DFT results

Formula	Symmetry	Functional	Result
C4H4O4N2	P21/c	r2SCAN+rVV10	Bader partial charge averaged over C sites 0.15 e; Bader partial charge averaged over H sites 0.18 e; Bader partial charge averaged over O sites -0.49 e; Bader partial charge averaged over N sites 0.33 e
Na2PbGeBr6	R3	r2SCAN+rVV10	Bader partial charge averaged over Na sites 0.87 e; Bader partial charge averaged over Pb sites 1.20 e; Bader partial charge averaged over Ge sites 1.03 e; Bader partial charge averaged over Br sites -0.66 e
Sc2SiP	Cmcm	r2SCAN meta-GGA	Bader partial charge averaged over Sc sites 1.59 e; Bader partial charge averaged over Si sites -1.35 e; Bader partial charge averaged over P sites -1.83 e
PbZnTi2O6	C2/c	r2SCAN meta-GGA	Bader partial charge averaged over Pb sites 1.47 e; Bader partial charge averaged over Zn sites 1.35 e; Bader partial charge averaged over Ti sites 2.27 e; Bader partial charge averaged over O sites -1.23 e
V4SnSe8	C2/m	r2SCAN meta-GGA	Bader partial charge averaged over Sn sites 1.13 e; Bader partial charge averaged over V sites 1.37 e; Bader partial charge averaged over Se sites -0.83 e
AlZnPt2Sr	I-4m2	r2SCAN meta-GGA	Bader partial charge averaged over Sr sites 1.42 e; Bader partial charge averaged over Pt sites -1.83 e; Bader partial charge averaged over Zn sites 0.40 e; Bader partial charge averaged over Al sites 1.84 e
ordered AuIn0.5Al0.5Se2	I-4	r2SCAN+rVV10	Bader partial charge averaged over Au sites 0.04 e; Bader partial charge averaged over In sites 1.14 e; Bader partial charge averaged over Al sites 2.19 e; Bader partial charge averaged over Se sites -0.85 e
MoCaO3	P21/c	r2SCAN+U	Bader partial charge averaged over Ca sites 1.60 e; Bader partial charge averaged over Mo sites 2.33 e; Bader partial charge averaged over O sites -1.31 e